At the B3LYP-D4/C-PCM level, the first transition state in the aqueous cleavage of the Ge-O bond of Ge(OH)3-OSiH3 (a cluster model of SiGe's oxide) by F⁻ (2 further explicit waters, etchant at 1 mol/L, associative path; at this point: Ge-F forms) shows a Ge-O distance (bond to the leaving group) of 1.793 Å, a magnitude of the imaginary frequency of 117 cm-1, a Ge-F distance (forming bond) of 2.498 Å and an angle between the forming bond and the bond to the leaving group of 172 degrees. At the ωB97X-D3(BJ) level, the protolytic elimination of H2 from GeH4 + CH3CH(CH3)OH to form GeH3OCH(CH3)2 in the gas phase shows a Ge-O distance (new bond in the first product) of 1.78 Å, a Ge-O Mayer bond order (new bond in the first product) of 0.99, a Hirshfeld charge on the Ge in the first product of 0.37 e, a H-H distance (new bond in the second product) of 0.76 Å and a H-H Mayer bond order (new bond in the second product) of 1.00. According to B3LYP-D4/C-PCM, the second transition state in the aqueous cleavage of the Ge-O bond of Ge(OH)3-OGe(OH)3 (a cluster model of GeO2) by HF (1 further explicit water, etchant at 1 mol/L, associative path; at this point: H transfer) has a Ge-O distance (bond to the leaving group) of 1.856 Å and a magnitude of the imaginary frequency of 466 cm-1.